## monoclinic ScBr₂I (space group C2/m), external pressure of 2 GPa
r2SCAN+D3(BJ) results
calculated bandgap: 2.00 eV

## ZrMnCoGe (space group F-43m), +1.5% biaxial strain in the (001) plane
PBEsol results
remark: without LO-TO splitting
maximum zone-center phonon frequency (no LO-TO splitting): 248 cm⁻¹